First-principles data

[PBEsol] Ba2PdAu3Ga4 in P-4m2, neutral Ga vacancy (site 1 of 3), 30-atom cell, from the pure elements: E_form = 1.16 eV
[PBEsol] Sr3SiO5 in P4/ncc, In substituting for Sr (6-fold site), 1 in 12: calculated highest occupied to lowest unoccupied eigenvalue gap = 0.167 eV
[PBEsol] NbMo2 in P-3m1: E_f = -0.10 eV per atom
[OFR2] lanthanum nickel silicide LaNi3Si2 in P63/mmc (remark: doubtful: it includes the strain energy of another functional's geometry): E_f = -0.69 eV per atom
[PET-OMat-S (machine-learned potential)] MgZr3Co2 intermetallic in P4/mmm: mean atomic volume = 18.4 Å³ per atom
[MS1] KLaFe2O6 in P4/mmm, neutral K-on-La antisite, 40-atom cell: density of states within about 0.4 eV of the Fermi energy = 0.195 states/eV per atom, spin polarisation near the Fermi level = -7.28 %, max. atomic spin moment m_s = 3.189 μ_B
[r²SCAN+rVV10] Ti2CoCu in P4mm: density of states within about 0.2 eV of the Fermi energy = 0.875 states/eV per atom, mean carrier speed at the Fermi energy = 2.327 10⁵ m/s, spin polarisation near the Fermi level = -33.43 %, max. atomic spin moment m_s = 1.462 μ_B
[r²SCAN] rubidium indium phosphide RbInP in C2/m, (0 1 0) facet, 6.2 Å film: IP = 2.89 eV
[r²SCAN] Sr5Pd2Ag intermetallic in Fmmm, point defect V_Sr⁰ (4-fold site), 32-atom cell: density of states within about 0.4 eV of the Fermi energy = 0.588 states/eV per atom
[PBEsol] pyrite PtN2: hole effective mass (harmonic mean over directions) = 0.275 m₀
[r²SCAN] RhAsS(0 1 0) surface in Pca21, 5.8 Å film: E_vac − E_CBM = 4.61 eV
[r²SCAN] YPt2Ni3 intermetallic in P6/mmm: density of states within about 0.4 eV of the Fermi energy = 0.778 states/eV per atom, spin polarisation near the Fermi level = -43.82 %, VRH shear modulus G = 76.92 GPa, Hill-averaged Young's modulus = 201.3 GPa, elastic stiffness constant C11 = 273.4 GPa, elastic stiffness constant C12 = 134.1 GPa
[LDA] Ga6P2As3Sb in Pmm2, neutral As interstitial, 24-atom cell, from the pure elements (remark: doubtful: it includes the strain energy of another functional's geometry): E_form = 2.69 eV
[HSE06] Cs2TeCl4Br2 in I4/mmm: lattice constant a = 7.774 Å, lattice constant c = 10.77 Å, theoretical density = 3.545 g/cm³, mean NN distance = 2.871 Å, minimum interatomic distance = 2.544 Å
[PET-OMat-S (machine-learned potential)] AuCuIn2Te4 in C2: mean atomic volume = 32.8 Å³ per atom
[PBEsol] YAu, (100) film, about 11 Å thick: density of states within about 0.2 eV of the Fermi energy = 0.749 states/eV per atom
[PET-MAD-S 1.6 (machine-learned potential)] Bi2Al2Pt4Zr3Hf in C2: mean atomic volume = 21.4 Å³ per atom
[PET-OMat-S (machine-learned potential)] Cr2Hf2C3 in C2/m, (001) surface, 9.7 Å film: surface formation energy = 2.11 J/m²
[r²SCAN+SOC] Ca3Pd7Ag2 in C2/m, neutral Ca vacancy (16-fold site), 36-atom cell, from the pure elements (remark: doubtful: it includes the strain energy of another functional's geometry): E_form = 3.11 eV
[HSE06] ilmenite-type ZnGeO3 in R-3, Au substituting for Zn, 1 in 8 (remark: doubtful): calculated largest energy gap near the Fermi level = 1.549 eV
[HSE06] ZrHf3C2N2(11-20) surface in R3m, 6.5 Å film: electron work function = 3.16 eV
[HSEsol] Gd2S3-type Y2O3(0 0 1) surface, 19.2 Å film: calculated E_gap = 3.74 eV; vs experimental value: bulk Y2O3 (cubic, Ia-3): band gap 5.6 eV
[HSE06] RaGa2SiSe6 in P1, neutral Se interstitial, 30-atom cell: largest displacement of a host atom = 0.878 Å
[HISS] Pd6Al5 intermetallic in Immm, (0 0 1) facet, 19.3 Å film (remark: doubtful: it includes the strain energy of another functional's geometry): surface formation energy = 1.44 J/m²